First-principles data

SevenNet-0 (machine-learned potential) gives AlGa2P2As [Cm] (remark: without LO-TO splitting) a highest zone-center phonon frequency of 387 cm-1.
MACE-MPA-0 (machine-learned potential) predicts that hafnium tantalum carbide (HfTaC2) [P4/mmm] (remark: without LO-TO splitting) has a highest zone-center phonon frequency of 638 cm-1.
rigid-ion Morse (force field) gives zinc tin oxide (ZnSnO3) [C2/m] (remark: without LO-TO splitting) a highest zone-center phonon frequency of 786 cm-1.
PBEsol gives titanium chromium nitride (TiCrN2) [P4/mmm] (remark: without LO-TO splitting) a highest zone-center phonon frequency of 548 cm-1.
PET-OMAD-S (machine-learned potential) predicts that cadmium tin antimonide (CdSnSb2) [R3m] (remark: without LO-TO splitting) has a highest zone-center phonon frequency of 186 cm-1.
PBE predicts that FePCl [Pmn21] (remark: without LO-TO splitting) has a highest zone-center phonon frequency of 492 cm-1.
PBE predicts that TaRuN [P4/nmm] (remark: without LO-TO splitting) has a highest zone-center phonon frequency of 551 cm-1.
PET-OMat-S (machine-learned potential) predicts that GaLiSSe [Pmn21] (remark: without LO-TO splitting) has a highest zone-center phonon frequency of 379 cm-1.
PET-OMAD-S (machine-learned potential) predicts that Al4GaP3As2 [R3m] (remark: without LO-TO splitting) has a highest zone-center phonon frequency of 448 cm-1.
MEAM (force field) predicts that Mn2Fe3 intermetallic [C2/m] (remark: without LO-TO splitting) has a highest zone-center phonon frequency of 265 cm-1.
PBE gives Mg2SnSiN4 [I-4] (remark: without LO-TO splitting) a highest zone-center phonon frequency of 749 cm-1.
MEAM (force field) gives MnFe2Co2 intermetallic [C2/m] (remark: without LO-TO splitting) a highest zone-center phonon frequency of 287 cm-1.
SevenNet-l3i5 (machine-learned potential) gives BaFe2PAs [I4mm] (remark: without LO-TO splitting) a highest zone-center phonon frequency of 402 cm-1.
SevenNet-l3i5 (machine-learned potential) gives ZrHfCN [P3m1] (remark: without LO-TO splitting) a highest zone-center phonon frequency of 720 cm-1.
PET-OMAD-S (machine-learned potential) predicts that NbAl12 intermetallic [Im-3] (remark: without LO-TO splitting) has a highest zone-center phonon frequency of 336 cm-1.
PBEsol predicts that HfZrN2 [P4/mmm] (remark: without LO-TO splitting) has a highest zone-center phonon frequency of 523 cm-1.